Simulation summary

r2SCAN meta-GGA gives WGeSi in C2/m (+2.4% biaxial strain in the (010) plane) a cell length a of 12.96 Å, a lattice parameter b of 3.232 Å, a c of 8.839 Å, a mass density of 10.67 g/cm^3, a mean nearest-neighbour distance of 2.640 Å and a d_min(Ge–first shell) of 2.661 Å.